According to HISS, rhombohedral Mg₂Pb₃ in No. 166 has a volume per atom of 27.3 Å^3/atom.

According to DFT-PBEsol, hexagonal AuPd in No. 187 has a (ρλ)_ab of 7.224 10⁻¹⁶ Ω m² and a (ρλ)_c of 16.25 10⁻¹⁶ Ω m².

At the PBE0-1/3 level, monoclinic GaAlSSe₂ in No. 9 (-4.5% (001) biaxial strain, out-of-plane dimension fixed) (remark: without LO-TO splitting) shows a highest-frequency Γ mode without LO–TO splitting of 512 1/cm.

At the hybrid DFT (HSE06) level, tetragonal CaCu₂GeSi in No. 107 shows a N(E) within ~0.2 eV of EF of 0.262 states/eV per atom.

According to AFQMC, perovskite potassium trifluorozincate has an atomisation energy per atom of 3.806 eV per atom.

According to SevenNet-l3i5 (machine-learned potential), SrPdCd in P-6m2 (remark: without LO-TO splitting) has a highest-frequency Γ mode without LO–TO splitting of 130 1/cm.

At the HSEsol level, tetragonal BaCa₄Cd in No. 123 ((001) plane strained biaxially by +3%) shows a wavenumber of the lowest-lying optical phonon at the Brillouin zone centre (negative if imaginary) of 40.53 1/cm.

According to DFT-PBEsol, vacancy-ordered double perovskite rubidium hexabromotellurate(IV) in No. 225 has an electron band mass of 0.36 m₀.

According to DFT-PBEsol, double perovskite NaK₂GaF₆ has an enthalpy of formation of -2.84 eV per atom.

According to DFT (r2SCAN), trigonal CsRbWF₆ in No. 156 has a wavenumber of the lowest-lying optical phonon at the Brillouin zone centre (negative if imaginary) of 50.88 1/cm.

According to hybrid DFT (HSE06), tetragonal Ti₆Si₂C in No. 123 has a volume per atom of 14.5 Å^3/atom.

At the r²SCAN+SOC level, BaAsF in Cmcm (-2% biaxial strain in the (001) plane) shows a strain energy per atom of 6.612 meV/atom and a mean in-plane stress σ∥ (positive = tensile) of -2.269 GPa.

According to DFT (r2SCAN), monoclinic MgZnCd₂STe₃ in No. 6 has a hole effective mass mh* harmonically averaged over directions of 0.296 m₀, a maximum zone-centre vibrational frequency of the computational cell of 314.2 1/cm and an enthalpy of mixing ΔH_mix from the Pm end members MgZn₃STe₃ and MgCd₃STe₃ of 4.561 meV/atom.

At the hybrid DFT (HSE06) level, orthorhombic Y₃GaSe₂ in No. 71 shows a K0 of 72 GPa.

At the DFT (r2SCAN) level, orthorhombic AuPdSn in No. 44 shows an enthalpy of formation of -0.20 eV per atom.

According to DFT-PBEsol, Zn2Sn2Bi2PAs in P1 has a volumetric mass density of 6.548 g/cm³, an average nearest-neighbor distance of 2.501 Å, a cell parameter a of 6.099 Å, a b of 6.117 Å, a cell parameter along the c axis of 7.418 Å and an average distance from P to its 4 nearest neighbors of 2.453 Å.